At the LDA level, ZnAgPO4 (I-4) shows a computed energy band gap of 1.71 eV.

According to HSEsol, a nanosheet of AcFBrI (R3m) (1L) has a computed energy band gap of 4.58 eV.

According to HSE06, the (110) facet of orthorhombic SnTi3 (thickness t = 10.0 Å) has a computed energy band gap of 0.00 eV.

At the HSE03 level, Pd2Se3S (P-3m1) shows a computed energy band gap of 0.00 eV.

At the HSEsol level, SnInAu2Ba (I-4m2) shows a computed energy band gap of 0.00 eV.

At the HSE03 level, Ni4PdCoB2 (Pm) shows a computed energy band gap of 0.00 eV.

According to HISS, NiPd2CoFe2Mn2 (Fmmm) has a computed energy band gap of 0.00 eV.

At the HSE06 level, AgCu4NiIr (Cm) shows a computed energy band gap of 0.00 eV.

At the r2SCAN level, AuZr2C (Cmcm) shows a computed energy band gap of 0.00 eV.

According to HSE06, the (010) facet of Ga3La3Ge (Imm2) (thickness t = 6.6 Å) has a computed energy band gap of 0.00 eV.

According to r²SCAN+D3(BJ), a nanosheet of AlCuTe2 (Pm) (3-layer-thick film) has a computed energy band gap of 1.25 eV. Experimentally, bulk AlCuTe2 (chalcopyrite, I-42d) has a band gap of 2.06 eV (300 K).

According to HSE06, the (101) facet of MnCaSb2 (P4/nmm) (thickness t = 4.0 Å) (remark: not the ground state) has a computed energy band gap of 0.00 eV.